Calculated properties

Crystal, Case, Method, Remark, Result
the aqueous cleavage of the Ge-S bond of Ge(OH)3-SGeH3 (a cluster model of sulfur-passivated germanium) by HF, "3 further explicit waters, etchant at 1 mol/L, associative path", ωB97M-V/SMD//B3LYP-D4, "this method missed its lab check; no saddle was found, so a constrained structure stands in for it", ΔG‡ for Ge-S bond cleavage via TS3 measured from the separated reactants at 25 °C 56.0 kJ/mol
the aqueous oxidation of the Ge-Si bond of Ge(SiH3)(OH)2-SiH3 (a cluster model of SiGe) by H2O2 with NH3, "3 further explicit waters, etchant at 1 mol/L, its parts already together, multistep oxidation", LC-ωPBE-D3(BJ)/SMD//B3LYP-D4, this method missed its lab check, "Gibbs energy of the third transition state relative to the separated reactants (Ge-O forms, O-O breaks and H transfer, 25 °C) 79.0 kJ/mol"
wet-etch step in which aqueous F⁻ breaks the Si-O bond of the SiO2 cluster model SiF3-OSiH3, "microsolvated by 6 extra waters, 1 mol/L etchant, associative route", ωB97M-V/C-PCM//B3LYP-D4, "this method missed its lab check; in ωB97M-V/SMD it lies below a neighboring minimum, so is no barrier from that side", Gibbs energy ΔG of transition state 3 (hydrogen transfer step) with respect to infinitely separated reactants at 25 °C -16.2 kJ/mol; ΔG‡ of TS4 (H transfer) measured from the separated reactants at 25 °C -16.9 kJ/mol
HF-mediated Si–O bond scission in the SiGe model cluster SiH2(GeH3)-OH in water, "microsolvated by 3 extra waters, 1 mol/L etchant, associative route", DLPNO-CCSD(T)/CBS//B3LYP-D4 plus ωB97M-V/SMD solvation, "this method missed its lab check; no saddle was found, so a constrained structure stands in for it", ΔG‡ for Si-O bond cleavage via TS3 measured from the separated reactants at 25 °C 15.2 kJ/mol